Calculated properties

| compound | space group | system | theory | distance from P to C (the 4 nearest C) [Å] | stretching force constant between P and C (the 4 nearest C) [eV/Å²] |
|---|---|---|---|---|---|
| 3C-SiC | F-43m | P on Si's site, charge +1 | GGA-PBEsol | 1.82 | 10.1 |